Simulation summary

KPu2F8 [C2/m] by r²SCAN+U -> electric field gradient V_zz at K 0.67 ×10²¹ V/m², η_Q(K) 0.28, K quadrupolar coupling constant C_Q (absolute value) 0.976 MHz, K NQR frequency ν_NQR (highest line) 0.495 MHz
Rb2S2 [Immm] by r²SCAN+rVV10 -> electric field gradient V_zz at Rb -1.78 ×10²¹ V/m², η_Q(Rb) 0.55, Rb quadrupolar coupling constant C_Q (absolute value) 5.74 MHz, Rb NQR frequency ν_NQR (highest line) 3.01 MHz, electric field gradient V_zz at S 28.1 ×10²¹ V/m², η_Q(S) 0.04
RuAsTe [P21/c] by r2SCAN -> electric field gradient V_zz at Ru 5.28 ×10²¹ V/m², η_Q(Ru) 0.84, Ru quadrupolar coupling constant C_Q (absolute value) 58.8 MHz, Ru NQR frequency ν_NQR (highest line) 16.0 MHz, electric field gradient V_zz at As -19.9 ×10²¹ V/m², η_Q(As) 0.77
TlCdVF6 [Imma] by r²SCAN+U -> electric field gradient V_zz at Tl -4.93 ×10²¹ V/m², η_Q(Tl) 0.03, electric field gradient V_zz at Cd -12.1 ×10²¹ V/m², η_Q(Cd) 0.70, electric field gradient V_zz at V -7.50 ×10²¹ V/m², η_Q(V) 0.13
Mg2ZnGa5 [Pbam] by r2SCAN -> electric field gradient V_zz at Mg 0.04 ×10²¹ V/m², η_Q(Mg) 0.44, Mg quadrupolar coupling constant C_Q (absolute value) 0.214 MHz, Mg NQR frequency ν_NQR (highest line) 0.062 MHz, electric field gradient V_zz at Zn 0.52 ×10²¹ V/m², η_Q(Zn) 0.20
CuAu-type NiPt by r2SCAN -> electric field gradient V_zz at Ni 3.18 ×10²¹ V/m², η_Q(Ni) 0.00, Ni quadrupolar coupling constant C_Q (absolute value) 12.5 MHz, Ni NQR frequency ν_NQR (highest line) 6.23 MHz
β-SnF2 by r2SCAN -> electric field gradient V_zz at Sn -22.1 ×10²¹ V/m², η_Q(Sn) 0.18
Ta2NbP [Cmcm] by r2SCAN -> electric field gradient V_zz at Ta -13.2 ×10²¹ V/m², η_Q(Ta) 0.38, Ta quadrupolar coupling constant C_Q (absolute value) 1008 MHz, Ta NQR frequency ν_NQR (highest line) 213 MHz, electric field gradient V_zz at Nb 4.96 ×10²¹ V/m², η_Q(Nb) 0.63
Sr2ThS4 [Pbam] by r²SCAN+rVV10 -> electric field gradient V_zz at Sr 3.78 ×10²¹ V/m², η_Q(Sr) 0.67, Sr quadrupolar coupling constant C_Q (absolute value) 27.9 MHz, Sr NQR frequency ν_NQR (highest line) 4.48 MHz, electric field gradient V_zz at Th 23.2 ×10²¹ V/m², η_Q(Th) 0.61
Ba2AgP3 [Fmmm] by r²SCAN+rVV10 -> electric field gradient V_zz at Ag -14.9 ×10²¹ V/m², η_Q(Ag) 0.83
TlNiAlF6 [P312] by r²SCAN+U -> electric field gradient V_zz at Al 0.20 ×10²¹ V/m², η_Q(Al) 0.00, Al quadrupolar coupling constant C_Q (absolute value) 0.726 MHz, Al NQR frequency ν_NQR (highest line) 0.218 MHz, electric field gradient V_zz at F -6.47 ×10²¹ V/m², η_Q(F) 0.75
Ag2CuSnSe3S [Cm] by r²SCAN+rVV10 -> electric field gradient V_zz at Sn -0.90 ×10²¹ V/m², η_Q(Sn) 0.86, electric field gradient V_zz at S 10.4 ×10²¹ V/m², η_Q(S) 0.20, S quadrupolar coupling constant C_Q (absolute value) 17.4 MHz, S NQR frequency ν_NQR (highest line) 8.76 MHz
SrCa7Mg5 [Imm2] by r2SCAN -> electric field gradient V_zz at Sr -2.29 ×10²¹ V/m², η_Q(Sr) 0.39, Sr quadrupolar coupling constant C_Q (absolute value) 16.9 MHz, Sr NQR frequency ν_NQR (highest line) 2.78 MHz
MnPd15Sn4 [P4/mmm] by r2SCAN -> electric field gradient V_zz at Mn -0.01 ×10²¹ V/m²
Sr4YZn5 [P4/mmm] by r2SCAN -> electric field gradient V_zz at Y 6.44 ×10²¹ V/m², η_Q(Y) 0.00
Cs2SrCu2I6 [C2/m] by r²SCAN+rVV10 -> electric field gradient V_zz at Cs -1.77 ×10²¹ V/m², η_Q(Cs) 0.95, Cs quadrupolar coupling constant C_Q (absolute value) 0.147 MHz, Cs NQR frequency ν_NQR (highest line) 0.028 MHz, electric field gradient V_zz at Sr -1.44 ×10²¹ V/m², η_Q(Sr) 0.72
Ta2NiGa3 [P6_3/mmc] by r2SCAN -> electric field gradient V_zz at Ta -5.81 ×10²¹ V/m², η_Q(Ta) 0.00, Ta quadrupolar coupling constant C_Q (absolute value) 446 MHz, Ta NQR frequency ν_NQR (highest line) 95.5 MHz, electric field gradient V_zz at Ni 1.56 ×10²¹ V/m², η_Q(Ni) 0.00
Y2Cu2SnSi [P-6m2] by r2SCAN -> electric field gradient V_zz at Y -1.17 ×10²¹ V/m², η_Q(Y) 0.00, electric field gradient V_zz at Sn 4.86 ×10²¹ V/m², η_Q(Sn) 0.00, electric field gradient V_zz at Si -0.49 ×10²¹ V/m², η_Q(Si) 0.00
SrYAuTe3 [Pnma] by r²SCAN+rVV10 -> electric field gradient V_zz at Sr 1.21 ×10²¹ V/m², η_Q(Sr) 0.88, Sr quadrupolar coupling constant C_Q (absolute value) 8.92 MHz, Sr NQR frequency ν_NQR (highest line) 1.39 MHz, electric field gradient V_zz at Y 1.98 ×10²¹ V/m², η_Q(Y) 0.49
YbNi4As2 [P4_2/mnm] by r2SCAN -> electric field gradient V_zz at Ni -1.79 ×10²¹ V/m², η_Q(Ni) 0.27, Ni quadrupolar coupling constant C_Q (absolute value) 7.01 MHz, Ni NQR frequency ν_NQR (highest line) 3.55 MHz, electric field gradient V_zz at As 6.07 ×10²¹ V/m², η_Q(As) 0.69
BaPt2CuGa4 [R-3m] by r2SCAN -> electric field gradient V_zz at Ba -1.02 ×10²¹ V/m², η_Q(Ba) 0.00, Ba quadrupolar coupling constant C_Q (absolute value) 5.84 MHz, Ba NQR frequency ν_NQR (highest line) 2.92 MHz, electric field gradient V_zz at Cu -0.59 ×10²¹ V/m², η_Q(Cu) 0.00
CsCuCoBr5 [P-1] by r²SCAN+U+rVV10 -> electric field gradient V_zz at Cs 3.62 ×10²¹ V/m², η_Q(Cs) 0.77, Cs quadrupolar coupling constant C_Q (absolute value) 0.300 MHz, Cs NQR frequency ν_NQR (highest line) 0.060 MHz, electric field gradient V_zz at Co 1.20 ×10²¹ V/m², η_Q(Co) 0.37
Rb2PbCl2F4 [I4/mmm] by r²SCAN+rVV10 -> electric field gradient V_zz at Cl 17.5 ×10²¹ V/m², η_Q(Cl) 0.00, Cl quadrupolar coupling constant C_Q (absolute value) 34.5 MHz, Cl NQR frequency ν_NQR (highest line) 17.3 MHz, electric field gradient V_zz at F 12.7 ×10²¹ V/m², η_Q(F) 0.03
TlIn2GaSe4 [I222] by r²SCAN+rVV10 -> electric field gradient V_zz at Se -17.0 ×10²¹ V/m², η_Q(Se) 0.61
UCl2F2 [C2/m] by r²SCAN+rVV10 -> electric field gradient V_zz at Cl -4.99 ×10²¹ V/m², η_Q(Cl) 0.93, Cl quadrupolar coupling constant C_Q (absolute value) 9.86 MHz, Cl NQR frequency ν_NQR (highest line) 5.59 MHz
Ba2In3Ge [Pmm2] by r2SCAN -> electric field gradient V_zz at Ge -6.31 ×10²¹ V/m², η_Q(Ge) 0.64, Ge quadrupolar coupling constant C_Q (absolute value) 29.9 MHz, Ge NQR frequency ν_NQR (highest line) 4.81 MHz
Mn2FeO4 [I41/amd] by r²SCAN+U -> electric field gradient V_zz at Mn -1.47 ×10²¹ V/m², η_Q(Mn) 0.61, Mn quadrupolar coupling constant C_Q (absolute value) 11.7 MHz, Mn NQR frequency ν_NQR (highest line) 3.30 MHz, electric field gradient V_zz at Fe 16.4 ×10²¹ V/m², η_Q(Fe) 0.00
Zr5Ge2 [C2/c] by r2SCAN -> electric field gradient V_zz at Ge 5.29 ×10²¹ V/m², η_Q(Ge) 0.65, Ge quadrupolar coupling constant C_Q (absolute value) 25.1 MHz, Ge NQR frequency ν_NQR (highest line) 4.03 MHz
Ca2LaRu [Cmcm] by r²SCAN+rVV10 -> electric field gradient V_zz at Ca 1.09 ×10²¹ V/m², η_Q(Ca) 0.56, Ca quadrupolar coupling constant C_Q (absolute value) 1.08 MHz, Ca NQR frequency ν_NQR (highest line) 0.224 MHz, electric field gradient V_zz at La -11.8 ×10²¹ V/m², η_Q(La) 0.27
In2SiTe [I-42d] by r²SCAN+rVV10 -> electric field gradient V_zz at Te -2.65 ×10²¹ V/m², η_Q(Te) 0.00
FrNb(PO4)2 [C2/m] by r2SCAN -> electric field gradient V_zz at P -5.35 ×10²¹ V/m², η_Q(P) 0.14
C9H20Cl2O4Ti [P-1] by r²SCAN+rVV10 -> electric field gradient V_zz at Ti -5.79 ×10²¹ V/m², η_Q(Ti) 0.47, Ti quadrupolar coupling constant C_Q (absolute value) 34.6 MHz, Ti NQR frequency ν_NQR (highest line) 7.25 MHz